Simulation summary

a (110)-oriented NbP2 surface [C2/m] (9.0 Å thin film) was studied in LDA (remark: doubtful: it includes the strain energy of another functional's geometry), where its surface energy equals 1.92 J/m².